crystal	space group	theory	share of polar phonons in the pure crystal's scattering of holes at 600 K [%]	ratio of the best axis's peak power factor with holes at 600 K by AMSET to the worst axis's at that doping	peak power factor with holes at 600 K by AMSET along the best axis [μW/(cm K²)]	conductivity with 10¹⁹ holes per cm³ at 600 K by AMSET [S/cm]	mobility with 10¹⁹ holes per cm³ at 600 K by AMSET [cm²/(V s)]
NaNbSe₂	No. 194	AMSET without the carriers' screening of phonons (r2SCAN's bands fitted to HSE06's, with spin-orbit coupling)	93	9.1	43.2	74	46
As₂Se₃ (diarsenic triselenide)	No. 62	AMSET without the carriers' screening of phonons (r2SCAN's bands fitted to HSE06's, with spin-orbit coupling)	88	41.6	14.8	5	3
BaPo (barium polonide)	No. 225	AMSET without the carriers' screening of phonons (r2SCAN's bands fitted to HSE06's, with spin-orbit coupling)	98	1.0	4.9	23	15
skutterudite Rh₂Ge₃Se₃	-	AMSET without the carriers' screening of phonons (r2SCAN's bands fitted to HSE06's, with spin-orbit coupling)	98	1.1	12.2	219	137